HISS predicts that missing O atom with N added, near the boundary of amorphous SiO2 on amorphous InGaZnO4 (model 2) (1.2 Å from interface 1 on the amorphous InGaZnO4 side) (remark: one site in one model; the defect moves or rebonds away from this site; an unsure charge correction; its depth differs with its charge; the same calculation in HSE06 missed its lab check) has a (+4/+1) charge transition level above the VBM of amorphous InGaZnO4 of 2.37 eV and a (+4/0) charge transition level above the VBM of amorphous InGaZnO4 of 2.39 eV.